Q: What does r2SCAN-D4//ωB97X-D3(BJ) give for the electron-induced dipolar dissociation of gaseous SiH2Cl into H⁻ and SiHCl⁺ (remark: not checked against measurements)?
A: The thermodynamic threshold energy at 0 K is 10.96 eV.

Task: estimate the B2GP-PLYP-D3(BJ)//ωB97X-D3(BJ) result for the gas-phase dissociative electron attachment e⁻ + BMeEt → BEt + CH3⁻ (remark: not checked against measurements).
Answer: thermodynamic threshold energy at 0 K 3.33 eV

Task: estimate the PBE0-D3(BJ)//ωB97X-D3(BJ) result for the gas-phase EI fragmentation pathway ClCO + e⁻ → CCl + O⁺ + 2e⁻ (remark: not checked against measurements).
Answer: thermodynamic threshold energy at 0 K 21.12 eV

Task: estimate the r2SCAN-D4//ωB97X-D3(BJ) result for the gas-phase dissociative electron attachment e⁻ + SiMe2(NC4H8) → SiMe(NC4H8) + CH3⁻ (ligand: pyrrolidino) (remark: not checked against measurements).
Answer: thermodynamic threshold energy at 0 K 2.23 eV

Task: estimate the B2GP-PLYP-D3(BJ)//ωB97X-D3(BJ) result for the electron-induced dipolar dissociation of gaseous ZrCl2I into I⁻ and ZrCl2⁺ (remark: not checked against measurements).
Answer: thermodynamic threshold energy at 0 K 8.22 eV

Q: What does CCSD(T)//ωB97X-D3(BJ) give for electron-impact cracking of ZrF3(NH2) gas to ZrF2(NH2)⁺ + F + 2e⁻ (remark: not checked against measurements)?
A: The thermodynamic threshold energy at 0 K is 13.80 eV.

Q: What does r2SCAN-D4//ωB97X-D3(BJ) give for the gas-phase ion-pair formation e⁻ + Ta(NEt2)3 → Ta(NEt2)2⁺ (rearranged) + NEt2⁻ + e⁻ (remark: not checked against measurements; a ground state's spin is unsure)?
A: The thermodynamic threshold energy at 0 K is 8.21 eV.

Task: estimate the PBE0-D3(BJ)//ωB97X-D3(BJ) result for the gas-phase dissociative ionization e⁻ + HfCl2(NEtMe) → HfCl2⁺ + NEtMe + 2 e⁻ (remark: not checked against measurements).
Answer: thermodynamic threshold energy at 0 K 11.48 eV

Q: What does r2SCAN-D4//ωB97X-D3(BJ) give for the gas-phase dissociative ionization e⁻ + WCp2H2 → WCp2H + H⁺ + 2 e⁻ (remark: not checked against measurements)?
A: The thermodynamic threshold energy at 0 K is 16.67 eV.

Q: What does ωB97M-V//ωB97X-D3(BJ) give for the gas-phase dissociative electron attachment e⁻ + Zr(CF3)(OMe)3 → Zr(CF3)(OMe)2⁻ (rearranged) + OCH3 (remark: not checked against measurements)?
A: The thermodynamic threshold energy at 0 K is 1.90 eV.

Task: estimate the PBE0-D3(BJ)//ωB97X-D3(BJ) result for dissociative electron attachment to gas-phase Mg(CF3)Cl yielding Mg(CF3)⁻ + Cl (remark: not checked against measurements).
Answer: thermodynamic threshold energy at 0 K 3.12 eV

Task: estimate the B2GP-PLYP-D3(BJ)//ωB97X-D3(BJ) result for the gas-phase dissociative ionization e⁻ + SiCl(OMe)2 → Si(OMe)2 + Cl⁺ + 2 e⁻ (remark: not checked against measurements).
Answer: thermodynamic threshold energy at 0 K 15.61 eV

Q: What does PBE0-D3(BJ)//ωB97X-D3(BJ) give for the gas-phase dissociative ionization e⁻ + RhCp(NMe3) → Rh(NMe3)⁺ + Cp + 2 e⁻ (remark: not checked against measurements; a ground state's spin is unsure)?
A: The thermodynamic threshold energy at 0 K is 9.02 eV.

Q: What does r2SCAN-D4//ωB97X-D3(BJ) give for the gas-phase ion-pair formation e⁻ + Mo(EtCp)(CO)2 → Mo(EtCp)(CO)⁻ + CO⁺ + e⁻ (remark: not checked against measurements; a ground state's spin is unsure)?
A: The thermodynamic threshold energy at 0 K is 15.31 eV.

Q: What does B2GP-PLYP-D3(BJ)//ωB97X-D3(BJ) give for the gas-phase electron-impact dissociative ionization GaCl3(CO) + e⁻ → CO⁺ + GaCl3 + 2e⁻ (remark: not checked against measurements)?
A: The thermodynamic threshold energy at 0 K is 14.37 eV.

Q: What does CCSD(T)//ωB97X-D3(BJ) give for dissociative electron attachment to gas-phase ZrOI2 yielding I⁻ and ZrOI (remark: not checked against measurements)?
A: The thermodynamic threshold energy at 0 K is 0.70 eV.